First-principles data

## InGaZnO₄ with an amorphous structure, O atom (bonded to 1 In, 1 Ga and 1 Zn; 3.51 Å from the defect) at an O vacancy (charge +2; the missing O was bonded to 1 Ga and 2 Zn; nearest metals Zn at 2.3 Å, Zn at 3.0 Å, Ga at 3.4 Å, Zn at 3.5 Å and Ga at 3.6 Å)
r²SCAN results
remark: not checked against measurements; a learned potential made the glass; includes a lasting rearrangement of the glass; without the cell's charged background, about 0.2 eV higher per unit of positive charge; with the core hole its sign may differ
initial-state O 1s binding-energy shift (relative to its element's mean in the defect-free film): 0.08 eV
initial-state O 1s binding-energy shift (relative to the same atom without the defect): -0.19 eV

## non-crystalline In–Ga–Zn oxide with [In]:[Ga]:[Zn] = 1:3:6, O atom (bonded to 3 Zn; 3.92 Å from the defect) at interstitial H (charge +1; as a hydroxyl; nearest metals Ga at 2.4 Å, Zn at 2.6 Å, Zn at 2.7 Å, Zn at 2.8 Å and Ga at 3.2 Å)
r²SCAN results
remark: not checked against measurements; a learned potential made the glass; without the cell's charged background, about 0.2 eV higher per unit of positive charge; with the core hole its sign may differ
initial-state O 1s binding-energy shift (relative to its element's mean in the defect-free film): -0.23 eV
initial-state O 1s binding-energy shift (relative to the same atom without the defect): 0.26 eV

## non-crystalline In–Ga–Zn oxide with [In]:[Ga]:[Zn] = 10:1:1, O atom (bonded to 3 In and 1 Ga; 3.48 Å from the defect) at interstitial H (charge -1; as H on metal; nearest metals In at 1.8 Å, In at 2.7 Å, In at 2.7 Å, In at 3.1 Å and In at 3.1 Å)
r²SCAN results
remark: not checked against measurements; a learned potential made the glass; usually not the lowest form at this charge; without the cell's charged background, about 0.2 eV higher per unit of positive charge; with the core hole its sign may differ
initial-state O 1s binding-energy shift (relative to its element's mean in the defect-free film): 0.27 eV
initial-state O 1s binding-energy shift (relative to the same atom without the defect): -0.04 eV

## amorphous In-Ga-O with In:Ga = 1:5, O atom (bonded to 1 In and 2 Ga; 2.49 Å from the defect) at an O vacancy holding two H (charge 0; as two H on metals; the missing O was bonded to 1 In and 3 Ga; nearest metals Ga at 2.1 Å, Ga at 2.1 Å, In at 2.3 Å, Ga at 2.8 Å and In at 3.5 Å)
r²SCAN results
remark: not checked against measurements; a learned potential made the glass; with the core hole its sign may differ
initial-state O 1s binding-energy shift (relative to its element's mean in the defect-free film): -0.17 eV
initial-state O 1s binding-energy shift (relative to the same atom without the defect): -0.14 eV

## non-crystalline In–Ga–Zn oxide with [In]:[Ga]:[Zn] = 3:1:2, O atom (bonded to 2 In and 1 Ga; 3.02 Å from the defect) at an O vacancy holding one H (charge +1; as H on metal; the missing O was bonded to 2 In and 2 Zn; nearest metals Zn at 1.8 Å, In at 2.1 Å, In at 2.5 Å, Zn at 2.6 Å and In at 3.1 Å)
r²SCAN results
remark: not checked against measurements; a learned potential made the glass; without the cell's charged background, about 0.2 eV higher per unit of positive charge; with the core hole its sign may differ
initial-state O 1s binding-energy shift (relative to its element's mean in the defect-free film): -0.10 eV
initial-state O 1s binding-energy shift (relative to the same atom without the defect): -0.08 eV

## Ga₂O₃ with an amorphous structure, O atom (bonded to 3 Ga; 3.73 Å from the defect) at an O vacancy (charge +2; the missing O was bonded to 3 Ga; nearest metals Ga at 2.0 Å, Ga at 2.1 Å, Ga at 2.7 Å, Ga at 3.0 Å and Ga at 3.0 Å)
r²SCAN results
remark: not checked against measurements; a learned potential made the glass; without the cell's charged background, about 0.2 eV higher per unit of positive charge; with the core hole its sign may differ
initial-state O 1s binding-energy shift (relative to its element's mean in the defect-free film): -0.27 eV
initial-state O 1s binding-energy shift (relative to the same atom without the defect): -0.39 eV

## amorphous Ga-Zn oxide (Ga:Zn = 1:5), O atom (bonded to 1 Ga and 2 Zn; 2.75 Å from the defect) at interstitial H (charge -1; as a hydroxyl; nearest metals Zn at 2.4 Å, Zn at 2.4 Å, Zn at 2.6 Å, Zn at 2.6 Å and Zn at 3.3 Å)
r²SCAN results
remark: not checked against measurements; a learned potential made the glass; it may ionize in a larger cell; metals trap two of the electrons, and in HSE06 such forms are almost never as stable as charge +1; includes a lasting rearrangement of the glass; without the cell's charged background, about 0.2 eV higher per unit of positive charge; with the core hole its sign may differ
initial-state O 1s binding-energy shift (relative to its element's mean in the defect-free film): -0.42 eV
initial-state O 1s binding-energy shift (relative to the same atom without the defect): -0.38 eV

## amorphous In2O3, O atom (bonded to 4 In; 3.74 Å from the defect) at interstitial H (charge +1; as a hydroxyl; nearest metals In at 2.6 Å, In at 2.6 Å, In at 2.8 Å, In at 2.8 Å and In at 3.5 Å)
r²SCAN results
remark: not checked against measurements; a learned potential made the glass; without the cell's charged background, about 0.2 eV higher per unit of positive charge; with the core hole its sign may differ
initial-state O 1s binding-energy shift (relative to its element's mean in the defect-free film): 0.20 eV
initial-state O 1s binding-energy shift (relative to the same atom without the defect): 0.06 eV

## amorphous In-Ga-O with In:Ga = 3:1, O atom (bonded to 4 In; to 3 In without the defect; 3.30 Å from the defect) at interstitial H (charge +1; as a hydroxyl; nearest metals In at 2.7 Å, In at 2.8 Å, In at 2.8 Å, Ga at 3.0 Å and In at 3.2 Å)
r²SCAN results
remark: not checked against measurements; a learned potential made the glass; includes a lasting rearrangement of the glass; without the cell's charged background, about 0.2 eV higher per unit of positive charge; with the core hole its sign may differ
initial-state O 1s binding-energy shift (relative to its element's mean in the defect-free film): -0.44 eV
initial-state O 1s binding-energy shift (relative to the same atom without the defect): -0.02 eV

## amorphous In-Zn oxide (In:Zn = 1:2), O atom (bonded to 3 In and 1 Zn; 3.23 Å from the defect) at an O vacancy (charge 0; the missing O was bonded to 2 In and 2 Zn; nearest metals Zn at 1.7 Å, In at 1.8 Å, In at 2.1 Å, Zn at 2.9 Å and Zn at 3.5 Å)
r²SCAN results
remark: not checked against measurements; a learned potential made the glass; it may ionize in a larger cell; with the core hole its sign may differ
initial-state O 1s binding-energy shift (relative to its element's mean in the defect-free film): -0.06 eV
initial-state O 1s binding-energy shift (relative to the same atom without the defect): 0.03 eV

## non-crystalline In–Ga–Zn oxide with [In]:[Ga]:[Zn] = 5:1:6, O atom (neighbours Zn at 1.96 Å (which has 3 O), Zn at 1.97 Å (4 O), In at 2.11 Å (5 O), In at 2.16 Å (5 O); 2.71 Å from the defect) at an O vacancy (charge 0; the missing O was bonded to 2 In and 2 Zn; nearest metals Zn at 1.7 Å, In at 1.8 Å, In at 2.0 Å, Zn at 2.4 Å and Zn at 3.1 Å)
r²SCAN results
remark: not checked against measurements; a learned potential made the glass; with the core hole its sign may differ
initial-state O 1s binding-energy shift (relative to its element's mean in the defect-free film): 0.89 eV
initial-state O 1s binding-energy shift (relative to the same atom without the defect): 0.20 eV

## amorphous In-Ga oxide (In:Ga = 2:1), O atom (bonded to 2 In and 1 Ga; 3.65 Å from the defect) at an O vacancy (charge +2; the missing O was bonded to 1 In and 2 Ga; nearest metals Ga at 2.3 Å, Ga at 2.4 Å, In at 2.4 Å, Ga at 3.1 Å and Ga at 3.1 Å)
r²SCAN results
remark: not checked against measurements; a learned potential made the glass; the structure isn't a minimum in HSE06; includes a lasting rearrangement of the glass; without the cell's charged background, about 0.2 eV higher per unit of positive charge; with the core hole its sign may differ
initial-state O 1s binding-energy shift (relative to its element's mean in the defect-free film): 0.40 eV
initial-state O 1s binding-energy shift (relative to the same atom without the defect): 0.12 eV

## amorphous In-Zn-O with In:Zn = 1:5, O atom (bonded to 1 In and 3 Zn; 3.55 Å from the defect) at interstitial H (charge +1; as a hydroxyl; nearest metals Zn at 2.4 Å, Zn at 2.4 Å, Zn at 2.6 Å, Zn at 2.7 Å and Zn at 2.7 Å)
r²SCAN results
remark: not checked against measurements; a learned potential made the glass; without the cell's charged background, about 0.2 eV higher per unit of positive charge; with the core hole its sign may differ
initial-state O 1s binding-energy shift (relative to its element's mean in the defect-free film): -0.33 eV
initial-state O 1s binding-energy shift (relative to the same atom without the defect): 0.28 eV

## amorphous Ga-Zn-O with Ga:Zn = 2:1, O atom (bonded to 3 Ga; 3.87 Å from the defect) at interstitial H (charge +1; as a hydroxyl; nearest metals Ga at 2.4 Å, Zn at 2.5 Å, Zn at 2.5 Å, Ga at 2.7 Å and Ga at 2.8 Å)
r²SCAN results
remark: not checked against measurements; a learned potential made the glass; without the cell's charged background, about 0.2 eV higher per unit of positive charge; with the core hole its sign may differ
initial-state O 1s binding-energy shift (relative to its element's mean in the defect-free film): 0.15 eV
initial-state O 1s binding-energy shift (relative to the same atom without the defect): 0.23 eV

## amorphous In-Zn oxide (In:Zn = 1:3), O atom (of a hydroxyl; neighbours In at 2.25 Å (which has 5 O), In at 2.27 Å (6 O), In at 2.34 Å (6 O); H at 0.994 Å; 0.99 Å from the defect) at interstitial H (charge -1; as a hydroxyl; nearest metals Zn at 2.6 Å, In at 2.7 Å, In at 2.8 Å, Zn at 2.9 Å and Zn at 2.9 Å)
r²SCAN results
remark: not checked against measurements; a learned potential made the glass; it may ionize in a larger cell; metals trap two of the electrons, and in HSE06 such forms are almost never as stable as charge +1; without the cell's charged background, about 0.2 eV higher per unit of positive charge; with the core hole its sign may differ
initial-state O 1s binding-energy shift (relative to its element's mean in the defect-free film): 0.75 eV
initial-state O 1s binding-energy shift (relative to the same atom without the defect): 0.66 eV

## non-crystalline In–Ga–Zn oxide with [In]:[Ga]:[Zn] = 1:1:4, O atom (bonded to 1 Ga and 3 Zn; 2.92 Å from the defect) at an O vacancy holding one H (charge +1; as H on metal; the missing O was bonded to 4 Zn; nearest metals Zn at 1.9 Å, Zn at 2.1 Å, Zn at 2.4 Å, Zn at 2.8 Å and Zn at 2.9 Å)
r²SCAN results
remark: not checked against measurements; a learned potential made the glass; without the cell's charged background, about 0.2 eV higher per unit of positive charge; with the core hole its sign may differ
initial-state O 1s binding-energy shift (relative to its element's mean in the defect-free film): -0.11 eV
initial-state O 1s binding-energy shift (relative to the same atom without the defect): -0.03 eV

## non-crystalline In–Ga–Zn oxide with [In]:[Ga]:[Zn] = 1:2:1, O atom (bonded to 1 In and 2 Ga; 2.49 Å from the defect) at interstitial H (charge -1; as a hydroxyl; nearest metals Zn at 2.3 Å, Ga at 2.4 Å, Zn at 2.9 Å, In at 2.9 Å and Ga at 3.0 Å)
r²SCAN results
remark: not checked against measurements; a learned potential made the glass; metals trap two of the electrons, and in HSE06 such forms are almost never as stable as charge +1; includes a lasting rearrangement of the glass; without the cell's charged background, about 0.2 eV higher per unit of positive charge; with the core hole its sign may differ
initial-state O 1s binding-energy shift (relative to its element's mean in the defect-free film): -0.22 eV
initial-state O 1s binding-energy shift (relative to the same atom without the defect): -0.24 eV

## amorphous In-Zn-O with In:Zn = 1:1, O atom (bonded to 2 In and 1 Zn; 3.86 Å from the defect) at interstitial H (charge -1; as H on metal; nearest metals In at 1.8 Å, Zn at 1.9 Å, In at 2.5 Å, In at 2.8 Å and Zn at 2.8 Å)
r²SCAN results
remark: not checked against measurements; a learned potential made the glass; usually not the lowest form at this charge; without the cell's charged background, about 0.2 eV higher per unit of positive charge; with the core hole its sign may differ
initial-state O 1s binding-energy shift (relative to its element's mean in the defect-free film): -0.03 eV
initial-state O 1s binding-energy shift (relative to the same atom without the defect): 0.07 eV

## amorphous In-Zn oxide (In:Zn = 5:1), O atom (bonded to 3 In; to 4 In without the defect; 2.68 Å from the defect) at interstitial H (charge -1; as a hydroxyl; nearest metals In at 2.4 Å, In at 2.7 Å, In at 2.7 Å, In at 2.7 Å and In at 2.8 Å)
r²SCAN results
remark: not checked against measurements; a learned potential made the glass; it may ionize in a larger cell; metals trap two of the electrons, and in HSE06 such forms are almost never as stable as charge +1; without the cell's charged background, about 0.2 eV higher per unit of positive charge; with the core hole its sign may differ
initial-state O 1s binding-energy shift (relative to its element's mean in the defect-free film): -0.33 eV
initial-state O 1s binding-energy shift (relative to the same atom without the defect): -0.95 eV

## non-crystalline In–Ga–Zn oxide with [In]:[Ga]:[Zn] = 2:1:1, O atom (bonded to 2 In and 1 Ga; 1.78 Å from the defect) at interstitial H (charge +1; as a hydroxyl; nearest metals In at 2.4 Å, In at 2.5 Å, Ga at 2.6 Å, In at 2.8 Å and In at 3.0 Å)
r²SCAN results
remark: not checked against measurements; a learned potential made the glass; without the cell's charged background, about 0.2 eV higher per unit of positive charge; with the core hole its sign may differ
initial-state O 1s binding-energy shift (relative to its element's mean in the defect-free film): 0.34 eV
initial-state O 1s binding-energy shift (relative to the same atom without the defect): 0.34 eV

## non-crystalline In–Ga–Zn oxide with [In]:[Ga]:[Zn] = 3:1:1, O atom (bonded to 3 In and 1 Zn; 3.53 Å from the defect) at an O vacancy (charge 0; the missing O was bonded to 3 In and 1 Ga; nearest metals In at 2.1 Å, In at 2.1 Å, Ga at 2.2 Å, In at 2.4 Å and In at 2.6 Å)
r²SCAN results
remark: not checked against measurements; a learned potential made the glass; it may ionize in a larger cell; with the core hole its sign may differ
initial-state O 1s binding-energy shift (relative to its element's mean in the defect-free film): -0.06 eV
initial-state O 1s binding-energy shift (relative to the same atom without the defect): -0.05 eV

## non-crystalline In–Ga–Zn oxide with [In]:[Ga]:[Zn] = 2:1:3, O atom (bonded to 1 In and 3 Zn; 2.69 Å from the defect) at an O vacancy holding one H (charge -1; as H on metal; the missing O was bonded to 2 In and 2 Zn; nearest metals Zn at 1.9 Å, In at 1.9 Å, Zn at 2.3 Å, In at 2.6 Å and Zn at 3.7 Å)
r²SCAN results
remark: not checked against measurements; a learned potential made the glass; it may ionize in a larger cell; metals trap two of the electrons, and in HSE06 such forms are almost never as stable as charge +1; without the cell's charged background, about 0.2 eV higher per unit of positive charge; with the core hole its sign may differ
initial-state O 1s binding-energy shift (relative to its element's mean in the defect-free film): 0.53 eV
initial-state O 1s binding-energy shift (relative to the same atom without the defect): 0.39 eV

## amorphous Ga-Zn-O with Ga:Zn = 1:1, O atom (bonded to 1 Ga and 2 Zn; 2.52 Å from the defect) at an O vacancy holding two H (charge +2; as one H on metal and a hydroxyl; the missing O was bonded to 2 Ga and 1 Zn; nearest metals Ga at 1.7 Å, Ga at 2.1 Å, Zn at 2.2 Å, Zn at 3.3 Å and Zn at 3.5 Å)
r²SCAN results
remark: not checked against measurements; a learned potential made the glass; without the cell's charged background, about 0.2 eV higher per unit of positive charge; with the core hole its sign may differ
initial-state O 1s binding-energy shift (relative to its element's mean in the defect-free film): -0.20 eV
initial-state O 1s binding-energy shift (relative to the same atom without the defect): 0.08 eV

## non-crystalline In–Ga–Zn oxide with [In]:[Ga]:[Zn] = 5:1:3, O atom (bonded to 2 In and 1 Ga; 3.92 Å from the defect) at interstitial H (charge +1; as a hydroxyl; nearest metals Zn at 2.2 Å, Ga at 2.4 Å, In at 2.5 Å, In at 2.8 Å and In at 2.9 Å)
r²SCAN results
remark: not checked against measurements; a learned potential made the glass; without the cell's charged background, about 0.2 eV higher per unit of positive charge; with the core hole its sign may differ
initial-state O 1s binding-energy shift (relative to its element's mean in the defect-free film): -0.22 eV
initial-state O 1s binding-energy shift (relative to the same atom without the defect): 0.02 eV

## non-crystalline In–Ga–Zn oxide with [In]:[Ga]:[Zn] = 1:3:2, O atom (bonded to 2 Ga and 1 Zn; 2.63 Å from the defect) at an O vacancy (charge +2; the missing O was bonded to 2 In, 1 Ga and 1 Zn; nearest metals In at 2.1 Å, Ga at 2.2 Å, Zn at 2.5 Å, Zn at 3.6 Å and In at 3.6 Å)
r²SCAN results
remark: not checked against measurements; a learned potential made the glass; without the cell's charged background, about 0.2 eV higher per unit of positive charge; with the core hole its sign may differ
initial-state O 1s binding-energy shift (relative to its element's mean in the defect-free film): 0.10 eV
initial-state O 1s binding-energy shift (relative to the same atom without the defect): 0.42 eV

## non-crystalline In–Ga–Zn oxide with [In]:[Ga]:[Zn] = 4:1:1, O atom (bonded to 2 In and 2 Ga; to 1 In and 2 Ga without the defect; 2.67 Å from the defect) at an O vacancy holding two H (charge 0; as two H on metals; the missing O was bonded to 3 In and 1 Ga; nearest metals In at 2.2 Å, In at 2.2 Å, In at 2.2 Å, Ga at 2.3 Å and In at 3.1 Å)
r²SCAN results
remark: not checked against measurements; a learned potential made the glass; with the core hole its sign may differ
initial-state O 1s binding-energy shift (relative to its element's mean in the defect-free film): 0.20 eV
initial-state O 1s binding-energy shift (relative to the same atom without the defect): -0.23 eV